Simulation summary

GAM predicts that Ba2Ag4Sn3Pb (P-4m2) has a D(E) averaged from about 0.2 eV below to about 0.2 eV above E_F of 0.696 states/eV per atom.

DFT-HSE06 predicts that BaCaAg2Te2F2 (P4mm) has a calculated energy band gap of 2.18 eV.

DFT-PBEsol gives FrRbK2Cl4 (P2/m) a static ε_r of 5.9.

DFT (LDA) gives Ag5Co2S4Br (Imm2) a magnetization M of 0.00 μ_B/atom.

DFT-PBEsol gives LaAgGa (P63/mmc) (remark: without LO-TO splitting) a highest optical phonon frequency at Γ of 172 cm^-1.

vdW-DF-cx predicts that Ca3Y3As2PS3 (Cm) has a calculated direct gap E_g,dir of 1.103 eV.

r²SCAN-L gives AgCuAuI2Br2 (Ama2) (remark: doubtful: it includes the strain energy of another functional's geometry) a formation enthalpy of -0.30 eV per atom.

DFT-HSE06 gives WMo2Ni (R-3m) a D(E) averaged from about 0.2 eV below to about 0.2 eV above E_F of 0.656 states/eV per atom and a mean magnitude of the group velocity on the Fermi surface of 5.512 10⁵ m/s.

optPBE-vdW predicts that LuAlH6 (R-3m) (pressure: 8 GPa) has a volume per atom of 7.5 Å³/atom.

rMS-RPBEl gives PdPt3Si4 (Cc) a D(E) averaged from about 0.4 eV below to about 0.4 eV above E_F of 0.248 states/eV per atom.

DFT-PBEsol gives KNp2Te6 (Immm) (+2% biaxial strain in the (001) plane) (remark: doubtful: the k-mesh, or the interpolation on it, may be too coarse) a highest spin moment of any atom of 3.441 Bohr magnetons.

rigid-ion Morse (force field) gives Ba2SrSn2O7 (I4/mmm) a G_VRH of 59.05 GPa, a Young's modulus (Voigt–Reuss–Hill average) of 151.8 GPa, an elastic stiffness c11 of 223.2 GPa, an elastic stiffness c12 of 72.31 GPa, an elastic stiffness c13 of 65.21 GPa and an elastic stiffness c33 of 207.5 GPa.